First-principles data

- the gas-phase dissociative electron attachment e⁻ + GaCl3(NCMe) → GaCl2(NCMe) + Cl⁻, NCMe: acetonitrile: ωB97M-V//ωB97X-D3(BJ) (remark: not checked against measurements) thermochemical threshold at 0 K 0.84 eV